Simulation summary

Within DFT (r2SCAN), a TiMoSi₂(100) slab (Pmn2₁, #31) (4.0 Å thick film) is found to have a DOS near EF (about ±0.2 eV) of 0.768 states/eV per atom.
Within PBE+D3(BJ), a two-dimensional crystal of TaWS₄ (C2/m, #12) (number of layers: 2) is found to have a DOS near EF (about ±0.2 eV) of 0.439 states/eV per atom.
a Li₂ScAg₂(110) slab (C2/m, #12) (6.9 Å thick film) was studied in DFT (PBE), where its DOS near EF (about ±0.2 eV) equals 0.708 states/eV per atom.
A two-dimensional crystal of Ce₂TeI₂ (R3̄m, #166) (layer count 1) was studied in DFT (LDA), where its DOS near EF (about ±0.2 eV) equals 1.440 states/eV per atom, its spin polarisation near the Fermi level equals 81.35 % and its max. atomic spin moment ms equals 1.598 Bohr magnetons.